Calculated properties

aqueous conversion of [MnCl(OH)(H2O)4] (octahedral, sextet) to [MnCl(OH)(H2O)3] (trigonal bipyramidal, sextet), balancing H2O in the liquid state by r2SCAN-D4/SMD//B3LYP-D4 with no outer waters (remark: not checked against measurements; a structure keeps a stray imaginary mode) -> standard Gibbs energy change at 25 °C -13.4 kJ/mol
gaseous GeCl2Br2, name: dibromodichlorogermane by ωB97M-V without VV10//ωB97X-D3(BJ) -> dipole moment 0.41 D
sublimation 1/2 Ga2(OSiMe3)2Cl4(s) → GaC3Cl2H9OSi(g), hypothetical P21/c molecular crystal with 2 formula units in the primitive cell, packing taken from the Al analog by PBE0-D4//rev-vdW-DF2 (remark: the same calculation in rev-vdW-DF2 missed its lab check on differences between like compounds) -> static sublimation energy (no vibrations) 175.1 kJ/mol, sublimation enthalpy at 298 K 169.8 kJ/mol
wurtzite ZnO doped with 33.3% Mg on the cation sites, (0001) film, equibiaxial strain -2%, one SQS realization, cell contents Zn32Mg16O48 by r2SCAN+rVV10 (remark: not checked against measurements) -> electromechanical coupling kt² 7.4 %
Hf0.25Zr0.75O2 (Pca2₁) doped with Ce at 6.25% of the cation sublattice, zero stress, single Zr23Hf7Ce2O64 SQS, homogeneous polarization switching via Pbcm, O ions crossing the cation planes by HSE06 on r2SCAN+rVV10 geometries -> calculated band gap (at the transition state) 4.01 eV
Y2Rh3Ge in R-3m, after r2SCAN structural relaxation by r2SCAN + SOC -> product ρλ of resistivity and mean free path (constant mean free path, along a) 20.3 ×10⁻¹⁶ Ω m², product ρλ of resistivity and mean free path (constant mean free path, along c) 8.17 ×10⁻¹⁶ Ω m², product ρλ of resistivity and mean free path (constant mean free path, from the conductivity's mean over directions) 13.6 ×10⁻¹⁶ Ω m²
single gas-phase pair of neutral Sb and Pt atoms, pair energy minus the sum of the isolated-atom energies, lowest state found by scalar-relativistic Hartree-Fock (remark: not checked against measurements; lacks spin-orbit coupling, which matters here) -> interaction energy (2 Å apart) 2.676 eV, interaction energy (2.2 Å apart) 0.322 eV
bare AlN(10-10), ordered monolayer of the thiol C18H38S (R-SH → RS* + H*, R = octadecyl, H* on a surface anion), 3.24 molecules per nm², 1 per cell by rev-vdW-DF2 (remark: this kind of calculation missed its lab check; such changes were mostly too negative) -> change in work function on coating (the step in the vacuum level, with no band bending) -0.92 eV
wurtzite BeO in P63mc, Cu on Be's site by HSE06 -> distance from the Cu atom to its nearest neighbour, O (charge -3) 1.95 Å, displacement of the Cu atom from the lattice site (charge -3) 0.14 Å
monoclinic (P21/c) HfO2 with Y on 12.5% of the cation sites and compensating vacancies on 3.12% of the O sites, with the dopants clustered on neighbouring sites, stress-free, Hf28Y4O62 cell by r2SCAN+rVV10 (remark: not checked against measurements) -> calculated band gap (counting any defect levels) 4.12 eV
ZrO2 (Pca2₁) doped with Ti at 6.25% of the cation sublattice, Zr30Ti2O64 SQS (one configuration), (111) film strained biaxially by -1%, collective polarization reversal, o-t-o path by LDA (remark: the same calculation in r2SCAN+rVV10 missed its lab check; real films switch at far lower fields) -> intrinsic coercive field from the path's steepest slope (forward) 11.0 MV/cm, intrinsic coercive field from the path's steepest slope (backward) 8.9 MV/cm
gas-phase dissociative ionization e⁻ + AlHMe → AlMe⁺ + H + 2 e⁻ by ωB97M-V//ωB97X-D3(BJ) (remark: not checked against measurements) -> thermochemical threshold energy at 0 K 9.57 eV
thermal ALD of TaSi2 on Si-terminated TaSi2(10-12) using TaCl5, SiCl4 and H2 in sequence, doses: 10 Pa for 2 s then 100 Pa for 10 s then 100 Pa for 10 s, with 5 s purges by a mean-field microkinetic model on RPBE//rev-vdW-DF2 (worse than guessing on published processes) (remark: this model missed its lab check; some by-products' volatility is assumed; no growth of TaSi2; that may be false, as this functional puts deposition too far uphill; not yet steady) -> net Si growth per cycle (400 °C) -0.018 atoms/nm², net Ta growth per cycle (400 °C) 0.0076 atoms/nm²
non-crystalline In–Ga–Zn oxide with [In]:[Ga]:[Zn] = 4:1:1, O atom (bonded to 4 In at 2.12 to 2.30 Å), quenched, defect-free, sample ID 1 by LAK on r2SCAN geometries (remark: such values missed their lab check; a learned potential made the glass) -> quadrupole coupling C_Q of ¹⁷O 1.34 MHz
surface decomposition of SiClI3* to SiClI2* + I* on the Si termination of Mo3Si(110) by RPBE//rev-vdW-DF2 (remark: the barrier may be too low, as DFT didn't follow the whole path) -> activation barrier from the adsorbed reactant 0.20 eV, energy of the transition state relative to the gas-phase reactant -0.63 eV
low-density amorphous structure of InGaZnO4 at 5.53 grams per cubic centimetre, O atom (bonded to 2 In and 1 Ga; 2.85 Å from the defect) at interstitial H (charge -1; as H on metal; nearest metals Zn at 1.6 Å, Zn at 1.7 Å, In at 2.3 Å, Ga at 3.3 Å and Zn at 3.5 Å) by LAK on r2SCAN geometries (remark: such values missed their lab check; a learned potential made the glass; usually not the lowest form at this charge) -> quadrupole coupling C_Q of ¹⁷O 5.10 MHz
the gas-phase dissociative ionization e⁻ + Ge(OEt)2 → Ge(OEt) + OEt⁺ (rearranged) + 2 e⁻ by B2GP-PLYP-D3(BJ)//ωB97X-D3(BJ) (remark: not checked against measurements) -> thermochemical threshold energy at 0 K 10.27 eV
the gas-phase dissociative ionization e⁻ + MnI(CO) → Mn(CO)⁺ + I + 2 e⁻ by r2SCAN-D4//ωB97X-D3(BJ) (remark: not checked against measurements) -> thermochemical threshold energy at 0 K 10.18 eV
aqueous-phase [SiF2(OH)2], tetrahedral geometry, singlet state by B3LYP-D4/C-PCM with no outer waters -> O-H bond length of the most positive H 0.970 Å, zero-point energy 88.6 kJ/mol, coordination number of Si 4
wurtzite gallium(III) nitride in P63mc, Fe–vacancy complex (FeGa–VN), charge +1, spin 5/2, about Cs symmetry, nucleus: Ga with 3 N at 1.92 Å, 3.23 Å from the atom with the most spin by HSE06 (remark: the isotropic part lacks core polarization) -> isotropic ⁶⁹Ga hyperfine coupling a 11.0 MHz, axial ⁶⁹Ga hyperfine coupling b (A∥ = a + 2b) 1.74 MHz
m-phase ZrO2 (P21/c) with a silicon content of 6.25% of all cations, polar-phase (001) in-plane lattice, ε∥ = -3%, this phase in its lowest-energy epitaxial orientation, single quasirandom Zr30Si2O64 supercell by r²SCAN (remark: not checked against measurements) -> mean static permittivity (at fixed strain) 18.9, static permittivity normal to the film (at fixed strain, with its long axis along the film's normal and its twofold axis in the film's plane) 16.2, mean optical permittivity 4.78, lowest principal static permittivity (at fixed strain) 15.6, middle principal static permittivity (at fixed strain) 20.1, highest principal static permittivity (at fixed strain) 21.0
the hcp Ru(0001) / 7 S atoms per nm² / hcp Ru(0001) junction, listed from the bottom up, close-packed rows parallel by r²SCAN (remark: an idealized interface; a lower structure may exist) -> mean Bader charge of the interlayer's S atoms -0.54 e, shortest S-Ru distance 2.24 Å
SiH3SiH* dissociation to SiH3* and SiH* on the silicon-terminated hexagonal MoSi2(10-11) surface by harmonic transition-state theory on optB88-vdW//rev-vdW-DF2 (remark: the same calculation in rev-vdW-DF2 missed its lab check on barriers; the surface itself rearranges; an earlier saddle may be higher) -> log10 of the forward rate constant in s⁻¹ (200 °C) 8.3, log10 of the forward rate constant in s⁻¹ (300 °C) 9.2, log10 of the forward rate constant in s⁻¹ (400 °C) 9.8
aluminum (Al) in Fm-3m, unsupported Ø 2.1 nm nanowire with [111] axial orientation, made, 151 atoms in one repeat length by RPBE on rescaled r2SCAN geometries -> density of states at the Fermi level 0.502 states/(eV atom)